| Crystal | Space group | Method | Remark | Enthalpy of mixing ΔH_mix from the P-43m end members AlGa₃As₄ and AlIn₃As₄ [meV atom⁻¹] |
|---|---|---|---|---|
| aluminum indium gallium arsenide AlInGa₂As₄ | P-42m | DFT-LDA | doubtful: it includes the strain energy of another functional's geometry | 12.12 |